Calculated properties

Q: What does r²SCAN+U give for CrNbO$_{4}$ (space group I$\bar{4}$m2, no. 119)?
A: The shortest Nb–O bond length is 1.97 Å and the shortest Cr–O bond length is 1.99 Å.

Task: estimate the r²SCAN+rVV10 result for Ba₂ScGaSe₅ (space group Cmc2₁).
Answer: B/G ratio 1.88, longitudinal sound velocity v$_{L}$ 3.76 km/s, S-wave velocity V$_{S}$ 2.10 km/s, mean sound speed 2.34 km/s, Θ$_{D}$ 229 K and κ$_{ph}$,min 0.48 W/(m K)

Task: estimate the r2SCAN result for ZrTi2GaN (space group P4/mmm) (remark: metallic, and in good metals electrons carry most of the heat).
Answer: B/G ratio 2.20, longitudinal sound velocity v$_{L}$ 6.58 km/s, S-wave velocity V$_{S}$ 3.50 km/s, mean sound speed 3.91 km/s, Θ$_{D}$ 472 K and κ$_{ph}$,min 1.2 W/(m K)

Q: What does HSE06 give for Li$_{5}$Ce$_{5}$Si$_{4}$N$_{12}$ (space group P$\bar{4}$b2, no. 117)?
A: The calculated minimum direct band gap is 2.36 eV.